r2SCAN+rVV10 predicts that Ti2NbN3 (I4/mmm) has a density of states within about 0.2 eV of the Fermi energy of 0.428 states/eV per atom.
optB88-vdW predicts that a nanosheet of 3R-Nb2CS2 (2 monolayers) (remark: doubtful) has an electron work function of 5.87 eV.